Simulation summary

La3B2 (Cmmm) by r²SCAN => E_form -0.1 eV atom⁻¹
yttrium monoaluminate (Imma) by r²SCAN => E_form -3.6 eV atom⁻¹ [lab value: YAlO3 (perovskite, Pnma): formation enthalpy -1813.4 kJ/mol (298 K)]
LaAu3S3 (P2/c) by r2SCAN+rVV10 => E_form -0.9 eV atom⁻¹
Al2KSb2O6F (R32) by r²SCAN => E_form -2.4 eV atom⁻¹
Ni3Mn2Ge2 (P-4m2) by r²SCAN => E_form -0.3 eV atom⁻¹
SrGa2BiAs (Pm) by r2SCAN+rVV10 => E_form -0.6 eV atom⁻¹
TiMnTe2 (R-3m) by r²SCAN => E_form -0.6 eV atom⁻¹
GeAs2S5 (P2_1/c) by r2SCAN+rVV10 => E_form -0.2 eV atom⁻¹
LaSr2Si (P4/nmm) by r²SCAN => E_form -0.3 eV atom⁻¹
MoNb2O6 (P2_1/m) by r²SCAN => E_form -2.6 eV atom⁻¹
NiSi3 (Cmce) by r²SCAN => E_form 0.0 eV atom⁻¹
Cu3LaO6 (P31m) by r²SCAN => E_form -1.4 eV atom⁻¹
BiTlCd4As4 (P2/m) by r²SCAN => E_form -0.1 eV atom⁻¹
Cu3ZrO4 (Pm-3m) by r²SCAN => E_form -1.4 eV atom⁻¹
Mg19C2N8TeS2 (P6_3/mmc) by r²SCAN => E_form -0.8 eV atom⁻¹
GaCoMn2 (P4/mmm) by r²SCAN => E_form -0.3 eV atom⁻¹
Cr5ZnN4 (Cmcm) by r²SCAN => E_form -0.7 eV atom⁻¹
PtY2Se4 (P2_1/m) by r2SCAN+rVV10 => E_form -1.7 eV atom⁻¹
potassium cyanide (C2/m) by r²SCAN => E_form -0.3 eV atom⁻¹ [lab value: KCN (Fm-3m): formation enthalpy -113 kJ/mol (298 K)]
FeCoLi4S4 (I222) by r²SCAN => E_form -1.0 eV atom⁻¹
W3BC2 (P-6m2) by r²SCAN => E_form -0.1 eV atom⁻¹
ZnCoVTi2Si (P4/nmm) by r²SCAN => E_form -0.4 eV atom⁻¹
V8Al2YNaK2Si14O46 (P1) by r2SCAN+U+rVV10 => E_form -2.9 eV atom⁻¹
Nb2HfO7 (Ima2) by r2SCAN+rVV10 => E_form -3.2 eV atom⁻¹
CuAgC (P-3) by r²SCAN => E_form 0.1 eV atom⁻¹
Cr6CoGa3 (P4/mmm) by BEEF-vdW => E_form 0.0 eV atom⁻¹
Co3In2P4 (P21/m) by r2SCAN+rVV10 => E_form -0.3 eV atom⁻¹
potassium tetrafluorochlorate(III) (I4/mcm) by r²SCAN => E_form -1.5 eV atom⁻¹
Te2S3 (P3_221) by r²SCAN => E_form 0.0 eV atom⁻¹
WBi (P-3m1) by r2SCAN+rVV10 => E_form 0.1 eV atom⁻¹
RuInSrO5 (C2/c) by r²SCAN => E_form -1.9 eV atom⁻¹
Ga5Ge3 (C2/m), no spin by r²SCAN => E_form 0.0 eV atom⁻¹